Simulation summary

compound & space group & case & method & remark & result \\
\hline
amorphous In-Zn oxide (In:Zn = 1:5) & - & - & DD-PBE0 & a learned potential made the glass; larger cells give narrower gaps & computed gap with band-tail states included 2.76 eV \\
pyridine adsorbed on fluorinated β-Ga2O3(010), with 2.9 terminal F and 8.7 bridging F per nm² & - & coverage 0.73 per nm², intact & r2SCAN+rVV10 & the surface is metastable, as it has a lower form & adsorbate net charge from Bader analysis 0.24 e; change in vacuum level on adsorption -1.32 eV \\
amorphous MgSiO3 & - & reaction Si-O + HF → Si-F + H-O of one molecule with one Si-O bond, at one 1.62 Å bond picked as typical, with the attacked Si bonded to 4 O, and the leaving O to 1 Si and 2 Mg at angles of 98° and 130° to the bond, at the transition state & r2SCAN+rVV10 & a learned potential made the glass; other bonds change too; the highest of 2 saddles & Bader atomic charge Q of the attacked silicon centre 3.24 e; net Bader charge on the departing O -1.45 e; atoms-in-molecules (AIM) net charge of the molecule's fluorine -0.90 e; Bader effective charge of the H atom that undergoes transfer 0.63 e \\
splitting of SiF$_3$-OSi(OH)$_3$ (model cluster for SiO$_2$) at its Si–O bond by the OH⁻ anion together with the N(CH$_3$)$_4$⁺ cation in aqueous medium & - & 3 further explicit waters, etchant at 1 mol/L, its parts already together, associative path & LC-ωPBE-D3(BJ)/SMD//B3LYP-D4 & this method missed its lab check & Gibbs free energy change for forming the third intermediate (adduct) from the isolated reactants at 25 °C -41.2 kJ/mol; ΔG$_{PC}$ relative to isolated reactants (T = 25 °C) -86.2 kJ/mol \\
P42/nmc tetragonal HfO$_2$, Sr on 3.12% of cation sites, compensating O vacancies on 1.56% of O sites & - & clamped to the polar phase's (111) plane at +3% biaxial strain, in its own lowest orientation, one quasi-random Hf31SrO63 cell & GGA-PBEsol & the same calculation in r2SCAN+rVV10 missed its lab check; the tetragonal cell is distorted, and is tetragonal only on average & relative energy (polar Pca2_1 film = 0) 10.0 meV per formula unit \\
second transition structure in the reaction where the OH⁻ anion cleaves the Si–N bond of Si(NH$_2$)F$_2$–N(SiH$_3$)$_2$ (a molecular model of silicon nitride) in water & - & 3 further explicit waters, etchant at 1 mol/L, associative path; at this point: 2 H transfers & ωB97M-V/SMD//B3LYP-D4 & - & Si-N Wiberg bond order (bond to the leaving group) 0.73; IAO-derived charge of the silicon center 1.90 e; leaving-nitrogen IAO charge -1.32 e \\
gas-phase dissociative electron attachment e⁻ + CF3CH=CHCF3 → CF3CHCH + CF3⁻ & - & parent molecule: (E)-1,1,1,4,4,4-hexafluoro-2-butene & r2SCAN-D4//ωB97X-D3(BJ) & not checked against measurements & thermodynamic threshold energy at 0 K 2.79 eV \\
gaseous MoCl(OH) & - & name: chloro(hydroxo)molybdenum & ωB97M-V//ωB97X-D3(BJ) & - & ground state multiplicity M 5 \\
gas-phase ligand exchange Mo(CH2CHCH2)Cp(CO)2 + Zn(C2H5)2 → Mo(C2H5)Cp(CO)2 + Zn(CH2CHCH2)(C2H5) & - & - & PW6B95-D3(BJ)//ωB97X-D3(BJ) & not checked against measurements & ΔH$_{TS}$ (298 K, singlet, step 2 of 2, vs. separated reactants) 104.5 kJ/mol \\
the gas-phase dissociation VO(OiPr)3 → V(OiPr)3 + O & - & - & r2SCAN-D4//ωB97X-D3(BJ) & not checked against measurements & BDE(0 K) 6.85 eV \\
amorphous SiO2 with 4.1 OH per nm² & - & MoCl5 adsorbed on a full inhibitor layer of tris(dimethylamino)(methyl)silane (bound by SiMe(NMe2)3 + H* → SiC5H15N2* + C2H7N; 1.4 per nm²), 1.45 nm² cell, gas at 10 Pa & transition-state theory on r2SCAN+rVV10 & not checked against measurements; one patch of a glass that a learned potential made; the adsorbed precursor is ionized, so this holds only at about one per cell; the slab has a lower form; with estimated vibrations & lg θ$_{eq}$ for molecular adsorption at 400 °C, with no reactions considered -7.1 \\
monoclinic HfO2 & P21/c & Br on O's site, on the O site with 3 Hf neighbours at a mean 2.08 Å, net spin 1 μB at charge +2 and 0 μB at charge +1 & DD-r2SCAN & it has rearranged away from the named sites; one charge is never the lowest (negative U); such values missed their lab check & vertical emission energy for radiative electron capture at charge state +2 4.04 eV \\
ZnInGaO$_4$ & R3m & Rh at the In position ($\mathrm{Rh_{In}}$) & HSE06 & - & Rh–O nearest-neighbour bond length for charge +2 1.88 angstrom; Rh off-site displacement, q = +2 0.02 angstrom; Rh–O nearest-neighbour bond length for charge +1 1.99 angstrom; Rh off-site displacement, q = +1 0.02 angstrom; Rh–O nearest-neighbour bond length for charge 0 2.07 angstrom; Rh off-site displacement, q = 0 0.02 angstrom \\
CN on an otherwise clean Cu(111) surface & - & coverage 1.14 per nm², intact & vdW-DF2 & the same calculation in r2SCAN+rVV10 missed its lab check & electronic adsorption energy ΔE$_{ads}$, exothermic negative -3.27 eV \\
amorphous multicomponent oxide with In, Ga and Zn cations in a mole ratio of 3:2:1 & - & Ga atom (bonded to 4 O; 3.86 Å from the defect) at interstitial H (charge -1; as a hydroxyl; nearest metals Zn at 2.6 Å, Ga at 2.6 Å, In at 2.8 Å, Ga at 2.9 Å and Zn at 3.3 Å) & HSE06 on r2SCAN geometries & such values missed their lab check; a learned potential made the glass; metals trap two of the electrons, and in HSE06 such forms are almost never as stable as charge +1; includes a lasting rearrangement of the glass & ⁷¹Ga quadrupolar coupling constant C_Q 14.6 MHz \\
bcc Fe & Im-3m & Cu on Fe's site & GGA-PBEsol & - & m$_{loc}$ (solute) 0.1 μ_B; total magnetization change on defect formation -2.5 μ_B \\